DFT results

crystal	space group	system	method	atomic volume [Å^3/atom]
monoclinic ordered Ge0.25Si0.75	P2/m, no. 10	+1% uniaxial strain along [100]	Tersoff (force field)	20.8